## reaction 1/2 [Cu(Me-amd)]2(g) → Cu(s) + 1/2 HMe-amd(g) + 1/2 CH3NC(CH3)NCH2(g), HMe-amd: N,N'-dimethylacetamidine, Me-amd: N,N'-dimethylacetamidinate
ωB97M-V with measured sublimation enthalpies results
remark: this method missed its lab check
reaction enthalpy at 298 K: 0.08 eV

## SiO₂/Si(001) (model 2), Si dangling bond (backed by three Si, a centre of the Pb family) with added F near the interface, 1.1 Å deep in Si, measured from interface 1
HISS results
remark: one site in one model; the site was built around H, so may be tight; a lower structure may be missing; not checked against measurements
passivation reaction energy (negative if exothermic) exchanging atoms with F2 molecules (Fermi level at mid-gap of Si): -4.91 eV
passivation reaction energy (negative if exothermic) from HF, releasing 1/2 H2 (Fermi level at mid-gap of Si): -1.87 eV

## (1̄11)-oriented monoclinic ZrO₂ after surface hydroxylation (4.5 × 10¹⁴ OH/cm² in bridging sites), C atom (bonded to 3 H and N; one of 6 alike) of intact adsorbed ZrCp(NMe2)3, adsorbed at an areal density of 0.75/nm²
r²SCAN ΔSCF on r²SCAN+rVV10 geometries results
remark: its lab check passed, but had no case like this; partly dissociated, with a bond stretched by over 18%; a bond of the surface opens
core-level C 1s binding energy (from the vacuum level of the adsorbate-free surface, calibrated to one measured line): 289.67 eV

## c-boron nitride, vacancy-assisted diffusion of substitutional hafnium on boron sites, path: the lowest for long-range travel, charge -2
DFT (PBEsol) results
remark: not checked against measurements
migration barrier: 4.83 eV
migration volume (positive if pressure raises the barrier): 1.0 Å³
slope of the migration barrier with tensile biaxial strain in the (001) plane (minimum over orientations): -148 meV/%
slope of the migration barrier with tensile biaxial strain in the (001) plane (maximum over orientations): 177 meV/%
slope of the migration barrier with tensile strain under uniaxial stress along [110] (minimum over orientations): -231 meV/%
slope of the migration barrier with tensile strain under uniaxial stress along [110] (maximum over orientations): 214 meV/%

## Ge(100)-(2×1), OH + H on every dimer, non-alternating (all OH on the same side of the dimer row), reaction O-H* + Si2Cl6 → O-Si(SiCl3)Cl2* + HCl (first ligand exchange; SiCl3 = trichlorosilyl), 1.28 nm² simulation cell
transition-state theory on rev-vdW-DF2//r²SCAN+rVV10 results
remark: r2SCAN+rVV10 missed its lab check on barriers; a barrierless path may exist; a lower path may exist
log10 of the rate of crossing the barrier in s⁻¹ (from the gas at 1 Torr, per free site, 100 °C): 3.8
log10 of the rate of crossing the barrier in s⁻¹ (from the gas at 1 Torr, per free site, 200 °C): 2.9
log10 of the rate of crossing the barrier in s⁻¹ (from the gas at 1 Torr, per free site, 300 °C): 2.3
log10 of the rate of crossing the barrier in s⁻¹ (from the gas at 1 Torr, per free site, 400 °C): 1.9

## surface reaction SiH₃Cl* → SiH₃* + Cl* on silicon-terminated NiSi₂(111) precovered with 1.7 PF₃/nm², periodic surface cell of 1.15 square nanometres
harmonic transition-state theory on rev-vdW-DF2 results
remark: this method missed its lab check on clean surfaces' barriers; an adsorbed state may be short-lived; only an estimate, as no saddle converged
log10 of the backward rate constant in s⁻¹ (300 °C, per site at unit coverages): -1.1

## 4H-silicon carbide, defect pair of a chlorine atom occupying a carbon lattice site and a vanadium atom occupying a silicon lattice site, 4H polytype, charge -1, spin 3/2, on the hexagonal site of C and the hexagonal site of Si, about Cs symmetry, nucleus: Cl with 2 Si at 2.19 to 2.20 Å and 1 V at 2.34 Å, part of the defect, 2.34 Å from the atom with the most spin
PBEsol on HSE06 geometries results
remark: the isotropic part lacks core polarization; in a test radical the isotropic part was over 25% off the all-electron value
isotropic ³⁵Cl hyperfine coupling a: 7.40 MHz
axial ³⁵Cl hyperfine coupling b (A∥ = a + 2b): 0.94 MHz

## a-InZnO (In:Zn = 5:1), In atom (bonded to 6 O; 2.78 Å from the defect) at interstitial H (charge +1; as a hydroxyl; nearest metals In at 2.5 Å, In at 2.6 Å, In at 2.7 Å, In at 2.8 Å and In at 3.2 Å)
DFT (r2SCAN) results
remark: not checked against measurements; a learned potential made the glass; without the cell's charged background, about 0.2 eV higher per unit of positive charge; with the core hole its sign may differ
initial-state In 1s binding-energy shift (relative to its element's mean in the defect-free film): 0.18 eV
initial-state In 1s binding-energy shift (relative to the same atom without the defect): 0.11 eV

## a-InGaZnO (In:Ga:Zn = 1:1:4) with one O atom replaced by Cl, per-site values, averaged
r²SCAN + transition-state theory results
remark: a learned potential made the glass; not checked against measurements; a lower hop is often missed; one hop doesn't show how mobile it is
log10 of the lowest-barrier hop's rate per second (charge +1, Cl moves to another place, at 100 °C): -4.9
log10 of the lowest-barrier hop's rate per second (charge +1, Cl moves to another place, at 250 °C): 0.2
log10 of the lowest-barrier hop's rate per second (charge +1, Cl moves to another place, at 400 °C): 3.0

## amorphous InGaZnO_x (In/Ga/Zn molar ratio 1/2/1), Ga atom (bonded to 4 O; to 5 O without the defect; 2.54 Å from the defect) at an O vacancy with one H 2.3 Å away (charge -1; as H on metal; the missing O was bonded to 1 In, 2 Ga and 1 Zn; the metals nearest to the vacant site are Ga at 1.6 Å, In at 1.7 Å, Ga at 2.5 Å, Zn at 2.6 Å and In at 3.7 Å)
HSE06 on r²SCAN geometries results
remark: such values missed their lab check; a learned potential made the glass; metals trap two of the electrons, and in HSE06 such forms are almost never as stable as charge +1
quadrupole coupling C_Q of ⁷¹Ga: -23.3 MHz

## iridium (111) surface, bare before adsorption, with 7.9 × 10¹⁴ O atoms/cm² adsorbed, in-plane supercell area: 0.76 nm2
r²SCAN+rVV10 results
mean Bader charge before the modification (surface Ir bonded to 1 O of the added atoms): -0.07 e
mean Bader charge after the modification (surface Ir bonded to 1 O of the added atoms): 0.25 e
mean length of the intact back bonds to Ir before the modification (surface Ir bonded to 1 O of the added atoms): 2.699 Å
mean length of the intact back bonds to Ir after the modification (surface Ir bonded to 1 O of the added atoms): 2.714 Å

## single tin adatom at the B-type step edge, with its triangular microfacet, on rhodium (111)
transition-state theory on PBEsol results
remark: the same calculation in r2SCAN+rVV10 missed its lab check on barriers; only a scale, as the barrier is under 3 kT
rate per path of hopping on the terrace (250 °C): 8.4e+10 s⁻¹
rate per path of hopping on the terrace (400 °C): 1.6e+11 s⁻¹

## antipolar orthorhombic Pbca HfO₂ with an aluminum cation fraction of 12.5% and a compensating oxygen-vacancy concentration of 3.12% of O sites, epitaxial constraint: polar phase (001), biaxial strain +2%, orientation of lowest energy for this phase, 1 SQS, Hf₂₈Al₄O₆₂
DFT (LDA) results
remark: not checked against measurements
shortest edge of the pseudocubic cell: 4.821 Å
middle edge of the pseudocubic cell: 5.035 Å
longest edge of the pseudocubic cell: 5.286 Å

## β-Ga2O3 (C2/m) with Bi on 4.17% of the Ga sites (1.6×10²¹ cm⁻³), periodic array of neutral dopants, site beside 6 O, at the undoped r2SCAN lattice, site symmetry m, no spin-orbit coupling
DFT (r2SCAN) results
remark: not checked against measurements
calculated mean energy of the impurity band in the gap (above the valence band edge): 1.35 eV
calculated bottom of the impurity band in the gap (above the valence band edge): 1.11 eV
calculated top of the impurity band in the gap (above the valence band edge): 1.42 eV
filling of the impurity band in the gap: 100 %
share on Bi of the impurity band in the gap: 28 %
share on Bi's neighbors of the impurity band in the gap: 59 %

## bulk InAs (F-43m) in which 3.12% of the arsenic sites are occupied by nitrogen (impurity density 5.6×10²⁰ cm⁻³), ordered neutral dopants, r2SCAN+rVV10 lattice parameters of the pristine host, spin-orbit coupling neglected
TASK on r²SCAN geometries results
remark: not checked against measurements
band velocity relative to the undoped band's (corrected for the array's band folding, conduction band, at the level that one electron per dopant would reach): 0.94
spectral weight kept by the unfolded band (conduction band, at the level that one electron per dopant would reach): 73 %
share of the band on N (conduction band, at the level that one electron per dopant would reach): 2.3 %
share of the band on the replaced atom before doping (conduction band, at the level that one electron per dopant would reach): 1.3 %

## lone Ni adatom at a step of W(110) whose edge runs along a close-packed row
transition-state theory on RPBE with r²SCAN+rVV10's prefactor results
remark: the same calculation in r2SCAN+rVV10 missed its lab check on barriers
rate per path of hopping along the step's foot (25 °C): 52000 s⁻¹
rate per path of hopping along the step's foot (100 °C): 2e+06 s⁻¹
rate per path of hopping along the step's foot (250 °C): 1.3e+08 s⁻¹
rate per path of hopping along the step's foot (400 °C): 1.3e+09 s⁻¹